## LaN (lanthanum nitride) (Pmmn)
r2SCAN results
elastic constant (C11): 204 GPa
elastic constant (C12): 93.2 GPa
elastic constant (C13): 59.7 GPa
elastic constant (C22): 203 GPa
elastic constant (C23): 87.6 GPa
elastic constant (C33): 202 GPa

## C$_{4}$H$_{6}$O$_{3}$ (P2$_{1}$/c)
r2SCAN+rVV10 results
elastic constant (C44): 5.7 GPa
elastic constant (C55): 9.2 GPa
elastic constant (C66): 11.4 GPa
elastic constant (C15): 2.7 GPa
elastic constant (C25): -1.8 GPa
elastic constant (C35): 9.7 GPa

## Mn$_{3}$O$_{5}$ (P-1)
r2SCAN+U results
elastic constant (C11): 299 GPa
elastic constant (C12): 133 GPa
elastic constant (C13): 110 GPa
elastic constant (C22): 261 GPa
elastic constant (C23): 121 GPa
elastic constant (C33): 223 GPa

## C$_{10}$H$_{24}$GaN$_{3}$ (P-1)
r2SCAN+rVV10 results
elastic constant (C44): 9.3 GPa
elastic constant (C55): 5.7 GPa
elastic constant (C66): 6.9 GPa
elastic constant (C14): 0.0 GPa
elastic constant (C15): 0.9 GPa
elastic constant (C16): 0.7 GPa